Computed values

α-quartz SiO2 (space group P3221), S on O's site next to Sn on Si's site, net spin 1 μB at charge +3 and 0 μB at charge +2, in a metastable form at charge +3; hybrid DFT (HSE06) (remark: it has rearranged away from the named sites; one charge is never the lowest (negative U); an unsure charge correction; such energies were too low in their lab check); vertical emission energy if radiative (electron capture at charge +3) 6.40 eV; vertical photoionization energy (hole release from charge +3) 1.43 eV
HfZrO4 (space group Pc), vacancy–Y complex (VO–YZr), on the O sublattice with 1 Hf and 2 Zr neighbours, average bond length 2.11 Å, total magnetization 0 μB for q = +1 and 1 μB for q = 0; hybrid DFT (HSE06) (remark: the host also self-traps holes; such energies were too low in their lab check); vertical emission energy if radiative (hole capture at charge 0) 2.73 eV; vertical photoionization energy (hole release from charge +1) 5.07 eV
monoclinic HfO2, H–vacancy complex (H_i–Va_O), on O bonded to 3 Hf at 2.08 Å on average, magnetization 1 μB per cell at charge +2 and 0 μB per cell at charge +1, not the lowest-energy form at charge +1; DFT (r2SCAN) (remark: one charge is never the lowest (negative U); the pair isn't bound at some charges; the host also self-traps holes; such energies were too low in their lab check); vertical emission energy if radiative (hole capture at charge +1) 2.25 eV; vertical photoionization energy (hole release from charge +2) 4.17 eV
MgO (space group Fm-3m), Ag on the Mg site (AgMg), total magnetization (μB): 1 for q = +2, 2 for q = +1; DFT (r2SCAN) (remark: one charge would lose its carrier to a band; such energies were too low in their lab check); vertical emission energy if radiative (electron capture at charge +2) 4.77 eV; vertical photoionization energy (hole release from charge +2) 0.92 eV